Computed values

K3InSe3 (C2/m)
functional: r2SCAN+rVV10
K 3p PDOS per atom integrated over occupied states: 6.0
occupied K 3p band center relative to the valence band maximum: -13.18 eV
In 5s PDOS per atom integrated over occupied states: 1.0
occupied In 5s band center relative to the valence band maximum: -5.41 eV
In 5p PDOS per atom integrated over occupied states: 1.7
Se 4p PDOS per atom integrated over occupied states: 5.0

ZnIn₂Ga (P4/mmm, No. 123)
functional: r²SCAN
principal EFG component V_zz at the Zn site: -0.68 ×10²¹ V/m²
Zn quadrupolar asymmetry parameter η_Q: 0.00
magnitude of the Zn quadrupole coupling constant: 1.99 MHz
highest ν_NQR(Zn): 0.598 MHz
principal EFG component V_zz at the Ga site: -0.57 ×10²¹ V/m²
Ga quadrupolar asymmetry parameter η_Q: 0.00

EuCo₂As₂ (I4/mmm, No. 139)
functional: r²SCAN
unscreened intraband plasma energy: 3.50 eV
lowest unscreened intraband plasma energy over electric-field directions: 3.29 eV
first (lowest) plasmon energy: 17.12 eV
localized surface plasmon resonance quality factor −ε_1/ε_2 at 633 nm: 0.07
total solar absorptance of an opaque surface: 48 %
T_lum (film thickness 10 nm): 36 %

Pr₂O₂IBr (P4mm, No. 99)
functional: r2SCAN+rVV10
remark: 4f levels left out
energy above the ground-state hull: 9 meV per atom
crystal density: 6.11 g/cm³
spin-orbit-corrected formation energy per atom: -3.053 eV atom⁻¹

Ta₆IrSn (Pm-3, No. 200)
functional: r²SCAN
average volume per atom: 18 Å³ per atom

Ca5Cu2Ir2O12 (P1)
functional: r²SCAN
B/G ratio: 2.21
compressional wave velocity: 5.36 km/s
transverse elastic wave velocity v_t: 2.85 km/s
mean sound velocity v_m: 3.18 km/s
characteristic Debye temperature Θ: 405 K
minimum lattice thermal conductivity κ_min: 1.1 W/(m·K)

hexagonal La2O2S (P-3m1)
functional: r²SCAN
E(VB) − E(VB−1): 0.00 eV

Mg3Ag3Al2 (Immm)
functional: r²SCAN
average Bader charge of Mg: 1.56 e
average Bader charge of Ag: -1.52 e
average Bader charge of Al: -0.06 e